Computed values

Formula & System & Functional & Remark & Result \\
\hline
Ge–Si bond cleavage in GeH$_{2}$F-SiH$_{3}$ (a cluster model of SiGe) by HF in aqueous solution & 3 additional explicit water molecules, 1 M etchant, direct pathway without adduct formation & r2SCAN-D4/SMD//B3LYP-D4 & this method missed its lab check & ΔG$_{RC}$ relative to isolated reactants (T = 25 °C) 19.8 kJ/mol; ΔG(TS) vs. isolated reactants at 25 °C (Ge–F formation, Ge–Si scission, 3 H transfers) 151.6 kJ/mol; G(product complex) − G(separated reactants) at 25 °C -1.1 kJ/mol \\
InGaZnO$_{4}$ in the R3m structure with 11.1% Mn occupancy of the In positions (dopant density 1.4×10²¹ cm⁻³) & gallium and zinc occupying different crystal layers, neutral dopant superlattice, r2SCAN cell parameters of the undoped host, SOC excluded & r2SCAN & not checked against measurements & computed VBM-referenced mean energy of the in-gap impurity band (IB) for majority spin 1.08 eV; computed lower edge of the spin-up (majority) impurity band in the bandgap relative to E$_{V}$ 1.03 eV; computed height of the majority-spin in-gap dopant band top above the VB edge 1.13 eV; occupied fraction of the impurity-derived majority-spin gap states 100 %; projection of the spin-up (majority) in-gap impurity band onto the Mn atom 55 %; degree of localisation of the majority-spin in-gap impurity band on the atoms neighbouring Mn 35 % \\
a 6-atom In cluster on bare TaC(100) & lowest form found, unreacted with the surface & RPBE & the same calculation in r2SCAN+rVV10 missed its lab check; a larger cell may hold a lower, longer shape & −E$_{form}$ per atom of the adsorbed cluster, relative to isolated adatoms (positive = stable) 0.31 eV; E_(N−1) + E$_{1}$ − E$_{N}$ (adsorbed clusters and isolated adatom) 0.30 eV; E$_{b}$ = (E$_{slab}$ + n E$_{atom}$ − E$_{cluster}$/slab)/n 2.01 eV; energy to split into supported clusters of 4 and 2 atoms 0.04 eV; energy to split into supported clusters of 3 and 3 atoms 0.25 eV \\
Si-H bond cleavage of cluster SiH(GeH$_{3}$)$_{2}$-H (SiGe model) by H2O(aq) helped by NH$_{3}$ & 3 additional explicit water molecules, 1 M etchant, associative mechanism & LC-ωPBE-D3(BJ)/SMD//B3LYP-D4 & this method missed its lab check; the change with temperature is unreliable; rough, as its top isn't a saddle & log10(k$_{Eyring}$/s⁻¹) per bond at 80 °C with 1 mol/L etchant -3.8 \\
Ba/Nb co-substituted Pca2₁ ZrO$_{2}$ (Ba on 6.25% of cation sites, Nb on 12.5% of cation sites) & no applied stress, one quasirandom Zr$_{26}$Nb$_{4}$Ba$_{2}$O$_{64}$ supercell, single-domain homogeneous reversal by way of the T phase (P4_2/nmc) & LDA & not checked against measurements & energy barrier for polarization reversal 30.1 meV per formula unit; ΔE between final and initial polarization states, E$_{final}$ − E$_{initial}$, with dopants kept on their original sites -16.3 meV per formula unit; P$_{s}$ = ΔP/2 along the c axis 56.9 μC cm⁻² \\
free-standing (101) slab of polar orthorhombic (Pca21) Hf$_{0.5}$Zr$_{0.5}$O$_{2}$ with 8 cation layers & c as polar axis, alternating Hf and Zr planes, positive face gaining 1 O²⁻ and negative face losing 1 O²⁻ per cell of 37 Å² & LDA on r2SCAN+rVV10 geometries & not checked against measurements; includes the effect of the field from its faces' net charge; the bare film is only metastable; it may have no barrier to the lower form; only metastable & reaction energy per pair of charges placed on the surfaces, relative to the clean slab (negative if favourable) 0.563 eV \\
Si3≡C• + NH$_{2}$ near the polar-face SiO$_{2}$/4H-SiC interface & d = 1.0 Å into 4H-SiC, interface 2: SiO$_{2}$/C-face 4H-SiC(000$\bar{1}$) & HISS & one site in one model; the site was built around H, so may be tight; a lower structure may be missing; its depth differs with its charge; not checked against measurements & passivation reaction energy (negative if exothermic) exchanging atoms with N2 molecules and H2 molecules (Fermi level at mid-gap of 4H-SiC) -1.06 eV; passivation energy E$_{pass}$ (NH$_{3}$ in, 1/2 H$_{2}$ out, negative = exothermic) at midgap Fermi level of 4H-SiC 0.17 eV \\
SiH2I2 adsorbed on Ru/Si-terminated CsCl-type RuSi(110) precovered with 3.1 PF3 per nm² & simulation cell of 0.97 nm² in the surface plane & r2SCAN+rVV10//rev-vdW-DF2 & the same calculation in rev-vdW-DF2 missed its lab check on clean surfaces; it may split as it lands & energy of adsorption (negative = exothermic) -0.99 eV; adsorption energy difference from the bare surface (positive if weaker) 1.09 eV \\
the aqueous cleavage of the In-N bond of In(NH2)2(NH3)-NHIn(NH2)2(NH3) (a cluster model of InN) by OH⁻ & 3 further explicit waters, etchant at 1 mol/L, hydrolysis & PBE0-D3(BJ)/SMD//B3LYP-D4 & this method missed its lab check; the change with temperature is unreliable; the metal has fewer neighbors than in many solids, so may react far more easily than its film; the metal may hold too few waters; ωB97M-V's barriers on metals are below measured ones; forms with a further bridge, which can be much lower, were left out & log10(k$_{Eyring}$/s⁻¹) per bond at 80 °C with 1 mol/L etchant 6.6 \\
SiO$_{2}$(101) (α-cristobalite, 4.9 single silanols/nm²) & band of the symmetric C-H stretch of CH3 bonded to Al (3 modes per cell) at the reacting site after the step O-SiMe3* + [AlMe2(OiPr)]2 → O-Al2Me3(OiPr)2* + SiMe4 (earlier: SiMe3(NMe2) binds at O-H and loses NMe2 as HNMe2), lateral cell size 1.6 nm² & PBEsol & not checked against measurements; the product may have lower forms & IR intensity per cell from the dynamic dipole normal to the surface 7.6 km/mol \\
In-Ga-Zn oxide (amorphous, 1:1:4 metal atomic ratio) & O atom (bonded to 2 In and 1 Zn; to 2 In and 2 Zn without the defect; 3.05 Å from the defect) at interstitial H (charge -1; as a hydroxyl; nearest metals Zn at 2.5 Å, Zn at 2.5 Å, In at 2.7 Å, Zn at 2.7 Å and Zn at 2.8 Å) & r2SCAN & not checked against measurements; a learned potential made the glass; metals trap two of the electrons, and in HSE06 such forms are almost never as stable as charge +1; includes a lasting rearrangement of the glass; without the cell's charged background, about 0.2 eV higher per unit of positive charge; with the core hole its sign may differ & O 1s binding energy shift without final-state effects, relative to the O average in the defect-free film -0.75 eV; initial-state O 1s core-level shift (CLS) from the same atom's binding energy in the pristine structure -0.67 eV \\
In-Ga-Zn oxide (amorphous, 2:1:3 metal atomic ratio) & Zn atom (with a share of the trapped electrons; neighbours O at 1.94, 1.97 and 2.35 Å; nearest metal Ga at 2.39 Å; 3.24 Å from the defect) at an O vacancy holding one H (charge -1; as H on metal; the missing O was bonded to 1 In and 3 Zn; nearest metals Zn at 2.0 Å, Zn at 2.2 Å, In at 2.2 Å, Zn at 2.4 Å and Zn at 3.2 Å) & r2SCAN & a learned potential made the glass; it may ionize in a larger cell; metals trap two of the electrons, and in HSE06 such forms are almost never as stable as charge +1 & n$_{s}$(defect) − n$_{s}$(no defect) within the same atom's sphere 0.12 \\